According to r2SCAN+rVV10 with HSE06 band edges, Pnma LaGaO3(100) on Fm-3m AgCl(110) has a ΔE$_v$ (LaGaO$_3$ relative to AgCl) of -0.523 eV and a ΔE$_c$ (LaGaO$_3$ relative to AgCl) of 2.62 eV.